Calculated properties

We ran LAK on r2SCAN geometries on an O atom (bonded to 1 In and 2 Ga; 2.61 Å from the defect) at an O vacancy holding one H (charge -1; as H on metal; the missing O was bonded to 2 In and 1 Ga; nearest metals In at 1.9 Å, In at 2.5 Å, Ga at 3.1 Å, Ga at 3.7 Å and Ga at 3.8 Å) in InGaZnO4 in the amorphous state (remark: such values missed their lab check; a learned potential made the glass; it may ionize in a larger cell; metals trap two of the electrons, and in HSE06 such forms are almost never as stable as charge +1) and found that its quadrupole coupling C_Q of ¹⁷O is 6.53 MHz.

We ran r2SCAN on an O atom (bonded to 1 In and 2 Zn at 1.90 to 2.22 Å) in amorphous In-Ga-Zn oxide (In:Ga:Zn = 5:1:6) (defect-free, quenched sample 4) (remark: such values missed their lab check; a learned potential made the glass) and found that its quadrupole coupling C_Q of ¹⁷O is -3.28 MHz and its field-gradient asymmetry η is 0.61.

When an O atom (bonded to 2 In and 1 Ga; 3.06 Å from the defect) at an O vacancy holding one H (charge -1; as H on metal; the missing O was bonded to 1 In, 1 Ga and 2 Zn; nearest metals In at 1.9 Å, Ga at 1.9 Å, Zn at 2.4 Å, Zn at 2.4 Å and Zn at 3.4 Å) in amorphous In-Ga-Zn oxide (In:Ga:Zn = 2:1:3) is calculated with HSE06 on r2SCAN geometries (remark: such values missed their lab check; a learned potential made the glass; it may ionize in a larger cell; metals trap two of the electrons, and in HSE06 such forms are almost never as stable as charge +1), the quadrupole coupling C_Q of ¹⁷O is 4.67 MHz.

When an O atom (bonded to 3 In at 2.07 to 2.15 Å) in amorphous oxide of In and Zn in the atomic ratio 5:1 (defect-free, quenched sample 2) is calculated with LAK on r2SCAN geometries (remark: such values missed their lab check; a learned potential made the glass), the quadrupole coupling C_Q of ¹⁷O is 1.78 MHz.

We ran LAK on r2SCAN geometries on an O atom (bonded to 2 Ga and 2 Zn at 1.85 to 2.09 Å) in amorphous oxide of Ga and Zn in the atomic ratio 1:1 (defect-free, quenched sample 1) (remark: such values missed their lab check; a learned potential made the glass) and found that its quadrupole coupling C_Q of ¹⁷O is 3.09 MHz.

We ran LAK on r2SCAN geometries on an O atom (bonded to 3 Ga; 3.99 Å from the defect) at interstitial H (charge -1; as H on metal; nearest metals Ga at 1.7 Å, Ga at 1.8 Å, Ga at 3.2 Å, Ga at 3.3 Å and Ga at 3.6 Å) in amorphous oxide of Ga and Zn in the atomic ratio 2:1 (remark: such values missed their lab check; a learned potential made the glass; usually not the lowest form at this charge; includes a lasting rearrangement of the glass) and found that its quadrupole coupling C_Q of ¹⁷O is 4.11 MHz.

We ran LAK on r2SCAN geometries on an O atom (bonded to 2 Ga and 1 Zn; 2.58 Å from the defect) at an O vacancy holding two H (charge 0; as two H on metals; the missing O was bonded to 2 In, 1 Ga and 1 Zn; nearest metals In at 1.6 Å, Ga at 1.8 Å, Zn at 2.7 Å, In at 3.3 Å and Ga at 3.8 Å) in amorphous indium gallium zinc oxide with an atomic ratio of In:Ga:Zn = 1:3:2 (remark: such values missed their lab check; a learned potential made the glass; the structure isn't a minimum in HSE06; includes a lasting rearrangement of the glass) and found that its quadrupole coupling C_Q of ¹⁷O is 4.53 MHz.

When an O atom (bonded to 3 In and 1 Ga; 3.96 Å from the defect) at an O vacancy holding one H (charge -1; as H on metal; the missing O was bonded to 1 In and 3 Ga; nearest metals In at 2.0 Å, Ga at 2.1 Å, Ga at 2.2 Å, Ga at 2.4 Å and Ga at 3.2 Å) in amorphous oxide of In and Ga in the atomic ratio 1:2 is calculated with r2SCAN (remark: such values missed their lab check; a learned potential made the glass; metals trap two of the electrons, and in HSE06 such forms are almost never as stable as charge +1), the quadrupole coupling C_Q of ¹⁷O is 1.47 MHz and the field-gradient asymmetry η is 0.17.